compound & symmetry & theory & remark & result \\
\hline
CdZn2(BO3)2 & P1, triclinic & r2SCAN + spin-orbit coupling & - & magnitude of the valence-band spin splitting 0.00 meV; spin splitting of the conduction band 0.00 meV \\
Rb2Al2Sb3 & C2/m, monoclinic & r2SCAN+rVV10 & - & ΔHf -0.40 eV/atom \\
Ni6Ge5 & C2/m, monoclinic & DFT-r2SCAN & - & number of electrons in occupied 3d states per Ni atom 8.9; occupied Ni 3d band center relative to the Fermi level -2.34 eV; number of electrons in occupied 4s states per Ge atom 1.5; occupied Ge 4s band center relative to the Fermi level -9.46 eV; number of electrons in occupied 4p states per Ge atom 2.9; occupied Ge 4p band center relative to the Fermi level -4.54 eV \\
Ba2La4Bi3N2 & I4/mmm, tetragonal & r2SCAN+rVV10 & - & Vzz(Ba) -7.43 ×10²¹ V/m²; ηQ(Ba) 0.00; absolute value of the nuclear quadrupole coupling constant of barium 42.4 MHz; highest pure quadrupole resonance frequency of barium 21.2 MHz; Vzz(La) -25.9 ×10²¹ V/m²; ηQ(La) 0.34 \\
LiGeTaO5 & P21/c & DFT-r2SCAN & - & effective electron mass at 3° to the c direction 0.74 m0; electron eff. mass (3° off the (100) normal) 1.7 m0; electron effective mass me* along the b direction 4.7 m0 \\
Ga2GeSe6 & C2/c, monoclinic & r2SCAN+rVV10 & - & valence-band separation Ev1 − Ev2 0.17 eV \\
La4Sn5Ge2 & P2/m, monoclinic & DFT-r2SCAN & - & La 5d partial density of states at the Fermi level per eV per La atom 0.42; La 4f partial density of states at the Fermi level per eV per La atom 0.096; Sn 5s partial density of states at the Fermi level per eV per Sn atom 0.052; Sn 5p partial density of states at the Fermi level per eV per Sn atom 0.26; Ge 4s partial density of states at the Fermi level per eV per Ge atom 0.065; Ge 4p partial density of states at the Fermi level per eV per Ge atom 0.18 \\
Y4NiTe2Se & P2/m, monoclinic & r2SCAN+rVV10 & - & CIELAB lightness L* 61; a* 3; CIELAB yellow-blue coordinate b* -1; chroma C* 3 \\
Li3Ho2ErSe6 & C2/m, monoclinic & DFT-r2SCAN & 4f levels left out & computed Eg 2.01 eV \\
Fr2LiYI6 & Fm-3m, cubic & r2SCAN+rVV10 & - & average Fr Bader charge 0.85 e; average Li Bader charge 0.91 e; average Y Bader charge 1.97 e; average I Bader charge -0.76 e \\
Au2PdAl & Fmmm & DFT-r2SCAN & - & volume-normalised absorption cross-section of a small spherical particle in water over 400–700 nm 20 μm²/μm³; volume-normalised absorption cross-section of a small spherical particle in water over 700–1350 nm 4.3 μm²/μm³ \\
RbMnPaSe3 & Cmcm, orthorhombic & r2SCAN+rVV10 & - & magnetization 0.20 T; spin polarization of the density of states at the Fermi level -100 % \\
Sr2WN3 & P-1, triclinic & DFT-r2SCAN & - & Vzz(W) -23.3 ×10²¹ V/m²; ηQ(W) 0.65 \\
Mn3AlC & Pm-3m, cubic & DFT-r2SCAN & - & Im ε_inter at ħω = 0.5 eV 36; Im ε_inter at ħω = 0.75 eV 35; Im ε_inter at ħω = 1 eV 30; Im ε_inter at ħω = 1.25 eV 21; Im ε_inter at ħω = 1.5 eV 23; Im ε_inter at ħω = 2 eV 17 \\
NdTbBr5 & P21/m & r2SCAN+rVV10 & - & electron effective mass me* along the b direction 0.86 m0; electron effective mass at 3° from the a axis 2.4 m0; electron effective mass at 3° from the normal to the ab plane 8.2 m0 \\
Co3Ni2Pt4 & C2/m & DFT-r2SCAN & - & unscreened plasma frequency 5.01 eV; root-mean-square Fermi velocity 4.38 ×10⁵ m/s; electrical resistivity times electron MFP 11.6 ×10⁻¹⁶ Ω m²; minimum plasma frequency 4.78 eV; maximum plasma energy ħω_p 5.28 eV; resistivity × MFP along the best axis 11.0 ×10⁻¹⁶ Ω m² \\
TiNbAu6 & C2/m, monoclinic & DFT-r2SCAN & - & number of electrons in occupied 3d states per Ti atom 2.9; occupied Ti 3d band center relative to the Fermi level -1.97 eV; number of electrons in occupied 4d states per Nb atom 4.4; occupied Nb 4d band center relative to the Fermi level -2.62 eV; number of electrons in occupied 5d states per Au atom 9.6; occupied Au 5d band center relative to the Fermi level -4.95 eV \\
Co(O2)F4 & P-1, triclinic & r2SCAN+U+rVV10 & - & unscreened plasma frequency 1.30 eV; root-mean-square Fermi velocity 2.11 ×10⁵ m/s; electrical resistivity times electron MFP 67.8 ×10⁻¹⁶ Ω m²; minimum plasma frequency 0.25 eV; maximum plasma energy ħω_p 2.16 eV; resistivity × MFP along the best axis 24.7 ×10⁻¹⁶ Ω m² \\
CrZn7 & Fm-3m, cubic & DFT-r2SCAN & - & elastic shear modulus 43.0 GPa; Young's modulus of elasticity 111 GPa; Poisson ratio (ν) 0.30; density 7.48 g/cm3; incompressibility K 90.9 GPa; elastic anisotropy (universal index) 0.24 \\
WMoSe3S & P-6m2, hexagonal & r2SCAN shifted to the HSE06 gap + spin-orbit coupling & - & computed offset of the absorption onset above the band gap 0.79 eV; threshold energy for direct absorption of 10 per micrometer 2.10 eV; α_direct at λ = 589 nm 10 per μm; ideal solar cell efficiency η (thickness L = 0.5 μm, direct absorption) 12.9 % \\
Sc4Rh7Sn6 & Im-3m & DFT-r2SCAN & - & CIELAB lightness L* 79; a* -2; CIELAB yellow-blue coordinate b* 5; chroma C* 6 \\
Ni6AsTe2 & I4mm, tetragonal & DFT-r2SCAN & - & spectral width of the hyperbolic regime 0.00 eV; average interband ε₂ between 800 and 2500 nm 42 \\
Ra2LaIrO6 & Fm-3m & DFT-r2SCAN & - & average Ra Bader charge 1.62 e; average La Bader charge 2.05 e; average Ir Bader charge 2.04 e; average O Bader charge -1.22 e \\
Ge7Si9 & P1, triclinic & r2SCAN + spin-orbit coupling & - & r2SCAN Eg w/ SOC 0.63 eV \\